| Crystal | Space group | System | Functional | Remark | Result | experiment |
|---|---|---|---|---|---|---|
| stannite SnHgCu2Se4 | - | - | TPSSh | - | theoretical band gap Eg 0.18 eV | band gap 0.17 eV (stannite, 300 K, direct) |
| CsGaSbH | P3m1 | - | PBEsol | doubtful: two programs disagree under PBEsol | average high-frequency dielectric constant 9.995; n∞ (orientational average) 3.162 | - |
| Y6NbO12 (yttrium niobium oxide) | R-3 | - | HSE06 | - | volume 13.4 Å3/atom | - |
| GaAlN2 | R-3m | - | PBEsol | - | frequency of the lowest Γ-point optical mode (negative values denote imaginary frequencies) 195.6 cm^-1; lattice thermal conductivity (κxx + κyy + κzz)/3 at 300 K 18.36 W/m·K; c-axis κ_lat at 300 K 18.56 W/m·K; mean phonon thermal conductivity κph at 300 K, excluding phonon-isotope scattering 18.48 W/m·K | - |
| MoPt2Au2 | P-3m1 | - | EAM (force field) | - | volume 16.0 Å3/atom | - |
| FePt2Cd intermetallic | P4/mmm | - | PET-OMat-S (machine-learned potential) | - | frequency of the lowest Γ-point optical mode (negative values denote imaginary frequencies) 76.44 cm^-1 | - |
| InSbS3 | C2/m | - | rVV10 | - | volume 25.3 Å3/atom | - |
| Ti2RhNi intermetallic | P4/mmm | - | r2SCAN | - | frequency of the lowest Γ-point optical mode (negative values denote imaginary frequencies) 64.72 cm^-1 | - |
| HfCdAu2Se2Te2 | Fmm2 | in the unit cell of Ag2CdHfSe2Te2 | MACE-MPA-0 (machine-learned potential) | without LO-TO splitting | maximum zone-center phonon frequency (no LO-TO splitting) 192 cm^-1 | - |
| Zn2Ge2P3Sb | C2 | - | GLLB-SC | - | theoretical lowest direct bandgap 1.243 eV | - |
| NiAg4Cu2 intermetallic | I4/mmm | - | SevenNet-0 (machine-learned potential) | - | elastic tensor component C44 45.06 GPa; Poisson's ratio (Voigt–Reuss–Hill average) 0.388; vL (polycrystal) 3.772 km s⁻¹; polycrystalline shear wave velocity 1.613 km s⁻¹; θD from elastic constants 213.0 K | - |
| MgFeGa | I4mm | - | r2SCAN | not the ground state; doubtful | bulk elastic modulus 54 GPa | - |
| Heusler SnPd2Hf | Fm-3m | (001) plane strained biaxially by +1.6% | HSE06 | - | electronic density of states near the Fermi level (within about 0.2 eV) 0.296 states/eV per atom; mean magnitude of the group velocity on the Fermi surface 6.113 10⁵ m/s; E_strained − E_unstrained 0.231 meV per atom; average in-plane stress (σxx + σyy)/2 (tensile > 0) -0.040 GPa | - |
| Cd3Zn2Se2Te3 | R3m | - | r2SCAN | - | volume 29.9 Å3/atom | - |
| Rb2TeBr4 | I4/mmm | in the unit cell of Rb2SeBr4 | HSE06 | - | theoretical lowest direct bandgap 2.855 eV | - |
| B3AlNSb3 | R3m | - | HSE06 | - | electronic density of states near the Fermi level (within about 0.2 eV) 0.231 states/eV per atom | - |
| BaAg2P2 (barium silver phosphide) | I4/mmm | - | MACE-MPA-0 (machine-learned potential) | - | bulk elastic modulus 67 GPa | - |
| Ba2Al2Se5 (barium aluminum selenide) | P-3m1 | - | vdW-DF3-opt1 | doubtful | reciprocal of the direction-averaged inverse hole effective mass 0.818 m_0 | - |
| PtSSe | P3m1 | - | r2SCAN+rVV10 | doubtful: the gap is so narrow that the bands may be crossed or inverted | theoretical band gap Eg 0.12 eV | - |
| Zr2C | P-3m1 | - | PET-MAD-S 1.6 (machine-learned potential) | without LO-TO splitting | maximum zone-center phonon frequency (no LO-TO splitting) 503 cm^-1 | - |
| Al5GaP5As | Cm | (001) plane strained biaxially by +2% | HISS | - | theoretical band gap Eg 2.41 eV | - |
| Ta2CrCu intermetallic | Fm-3m | - | PBEsol | - | formation energy from the elements 0.12 eV/atom | - |
| LaAs2 | P21/c | - | r2SCANh | - | theoretical band gap Eg 0.57 eV | - |
| MnSiO3 | R-3 | - | r2SCAN | - | net magnetization 0.00 μ_B/atom | - |